DFT results

breaking of the Si-O bond in a cluster model of SiO2, Si(OH)3-OSiH3, on reaction with H2PO4⁻ in the aqueous phase, associative attack at 1 molar etchant, with 3 more water molecules included explicitly | LC-ωPBE-D3(BJ)/SMD//B3LYP-D4 (remark: this method missed its lab check; in ωB97M-V/SMD it lies below a neighboring minimum, so is no barrier from that side) | Gibbs free energy change from the isolated reactants to transition state 3 (silicon–oxygen bond scission) at 25 °C 64.2 kJ/mol
aqueous cleavage of the Si-O bond of Si(OH)3-OH by NH2OH (by its O), associative attack at 1 molar etchant, with 3 more water molecules included explicitly | ωB97M-V/SMD//B3LYP-D4 (remark: this method missed its lab check; in ωB97M-V/SMD it lies below a neighboring minimum, so is no barrier from that side) | Gibbs free energy change from the isolated reactants to transition state 3 (silicon–oxygen bond scission) at 25 °C 69.1 kJ/mol
breaking of the Si-N bond by OH⁻(aq) in SiN_x modeled as the cluster Si(NH2)2(OH)-NHSiH3, associative attack at 1 molar etchant, with 3 more water molecules included explicitly | ωB97M-V/SMD//B3LYP-D4 (remark: this method missed its lab check; in ωB97M-V/SMD it lies below a neighboring minimum, so is no barrier from that side) | Gibbs free energy change from the isolated reactants to transition state 3 (silicon–nitrogen bond scission) at 25 °C 51.5 kJ/mol
aqueous scission of the yttrium–oxygen bond in Y(OH)2(H2O)-OY(OH)2(H2O) (a molecular model for Y2O3) by HF in the presence of H3O⁺, explicit solvation by 3 extra waters, 1 molar etchant in preassociated form, bond from metal to entering group formed first | r2SCAN-D4/SMD//B3LYP-D4 (remark: this method missed its lab check; in ωB97M-V/SMD it lies below a neighboring minimum, so is no barrier from that side; includes the metal's uptake of water; the metal may hold too few waters; forms with a further bridge, which can be much lower, were left out) | Gibbs free energy change from the isolated reactants to transition state 3 (yttrium–oxygen bond scission) at 25 °C -150.3 kJ/mol
aqueous cleavage of the Si-N bond of Si(OSi(OH)3)(OH)2-NHSiH3 (a cluster model of nitride with silica on it) by OH⁻, associative attack at 1 molar etchant, with 3 more water molecules included explicitly | ωB97M-V/C-PCM//B3LYP-D4 (remark: this method missed its lab check; in ωB97M-V/SMD it lies below a neighboring minimum, so is no barrier from that side) | Gibbs free energy change from the isolated reactants to transition state 3 (silicon–nitrogen bond scission) at 25 °C -1.5 kJ/mol
the aqueous cleavage of the Si-O bond of Si(OH)-O at a corner of the prism Si6O9, on the edge between its two triangles, whose other corners bear H (a cluster model of SiO2) by HF2⁻, 3 further explicit waters, etchant at 1 mol/L, associative path | ωB97M-V/SMD//B3LYP-D4 (remark: this method missed its lab check; in ωB97M-V/SMD it lies below a neighboring minimum, so is no barrier from that side) | Gibbs energy of the third activated complex (breaking of the Si-O bond and transfer of H) minus that of the separated reactants at 25 °C 39.2 kJ/mol
aqueous reaction of HF with the Al-silicate model cluster [Al(OH)3-OSi(OH)3]⁻ to break the Al-O bond, plus 3 explicit H2O, etchant conc. 1 M, route beginning with attachment of the incoming group to the metal | ωB97M-V/C-PCM//B3LYP-D4 (remark: this method missed its lab check; in ωB97M-V/SMD it lies below a neighboring minimum, so is no barrier from that side; includes the metal's uptake of water; the metal may hold too few waters; forms with a further bridge, which can be much lower, were left out) | Gibbs free energy change from the isolated reactants to transition state 3 (aluminum–oxygen bond scission) at 25 °C -7.0 kJ/mol
H3O⁺-mediated Si–C bond hydrolysis in Si(CH3)2(OH)–CH3 (low-k SiCOH cluster model) in aqueous solution, dissociative route in 1 M etchant with 3 extra explicit solvent waters | r2SCAN-D4/SMD//B3LYP-D4 (remark: this method missed its lab check; no saddle was found, so a constrained structure stands in for it; probably too high, as the hydronium must stay beside the bond) | TS3 free energy relative to the reactants at infinite separation (Si-O bond-forming step with H transfer, T = 25 °C) 115.6 kJ/mol